Ti2NbZn (P4/mmm), V substituting for Nb, 1 in 8; HSE06; substitution energy 0.26 eV